{"formula": "purple plague (Al2Au)", "case": "Zn_{Al}, 1 in 16", "xc": "PBEsol", "substitution energy [eV]": 0.57}
{"formula": "SnCa2O4", "sg": "Pbam", "case": "Zr_{Sn}, 1 in 4", "xc": "LDA", "remark": "doubtful: it includes the strain energy of another functional's geometry", "substitution energy [eV]": -5.26}
{"formula": "Al3ZnPd4La2", "sg": "C222", "case": "Ga_{Al} (4-fold site), 1 in 9", "xc": "HSE06", "remark": "doubtful: it relaxed to a cell whose proportions differ from the given one's by over 8%", "substitution energy [eV]": -0.03}
{"formula": "Heusler GaMnCo2", "case": "Ti_{Co}, 1 in 16", "xc": "PBEsol", "substitution energy [eV]": 0.35}
{"formula": "GaIr3Sc2", "sg": "P-3m1", "case": "Sn_{Ga}, 1 in 6", "xc": "PBEsol", "substitution energy [eV]": 0.70}
{"formula": "A15 Mo3Ge", "sg": "Pm-3n", "case": "Co_{Ge}, 1 in 8", "xc": "LDA", "remark": "doubtful: it includes the strain energy of another functional's geometry", "substitution energy [eV]": 0.86}
{"formula": "Ba3Zn4Ga2", "sg": "C2/m", "case": "Al substituting for Zn (next to 2 Ga and 1 Zn), 1 in 12", "xc": "r²SCAN", "remark": "doubtful: it includes the strain energy of another functional's geometry", "substitution energy [eV]": -0.25}
{"formula": "Ru2B3", "sg": "P63/mmc", "case": "Ag substituting for Ru, 1 in 16", "xc": "r²SCAN", "substitution energy [eV]": 4.45}